[DFT-r2SCAN] LiAgAl2Se4 (I-4, #82), neutral Al vacancy (site 2 of 2), 32-atom cell: total magnetic moment per cell = 3 μ_B, max. atomic spin moment ms = 0.330 μ_B
[DFT-PBEsol] La2YScO6 (Pm, #6), Ba at the La position (site 2 of 2), 1 in 8: total magnetic moment per cell = 1 μ_B, max. atomic spin moment ms = 0.129 μ_B